{"formula": "Ruddlesden-Popper TiSr2O4", "sg": "I4/mmm, #139", "case": "(100) facet, slab thickness = 9.7 Å", "xc": "SevenNet-0 (machine-learned potential)", "surface energy [J m-2]": 0.95}